| Crystal | Symmetry | Case | Method | Remark | E_form [eV] |
|---|---|---|---|---|---|
| AgNi2GaF8 | Cmmm | neutral Ni vacancy, 24-atom cell, from the pure elements | rMS-RPBEl | doubtful: it includes the strain energy of another functional's geometry | 2.05 |
| As3 Cs1 Zn4 | P4/mmm | neutral As monovacancy (8-fold site), 32-atom supercell, elemental reference states | r²SCAN | - | 1.89 |
| Hf1 S6 Zr2 | P-3m1 | neutral S monovacancy (next to 3 Hf, 3 S and 1 Zr), 36-atom supercell, elemental reference states | optB88-vdW | doubtful: it includes the strain energy of another functional's geometry | -0.53 |
| Al8 Mg1 Ni4 | C2/m | neutral Mg on the Ni site, 26-atom supercell, elemental reference states | LDA | doubtful: it includes the strain energy of another functional's geometry | 2.48 |
| ordered In0.625Ga0.375Te | I4/mmm | neutral Ga on the Te site (next to 1 Ga and 5 In), 32-atom supercell, elemental reference states | r2SCAN+D3(BJ) | doubtful: it includes the strain energy of another functional's geometry | 1.15 |
| ordered In0.375Al0.625P0.75Sb0.25 | Cm | neutral Cu interstitial, 48-atom supercell, elemental reference states | WC | doubtful: it includes the strain energy of another functional's geometry | 1.00 |
| As2 Au1 Cs4 Cu1 | C2/m | neutral Au monovacancy, 32-atom supercell, elemental reference states | GGA-PBEsol | - | 1.55 |
| MgPd2Au5 | Pbam | neutral Au-on-Pd antisite, 32-atom cell, from the pure elements | MACE-MPA-0 (machine-learned potential) | - | 0.37 |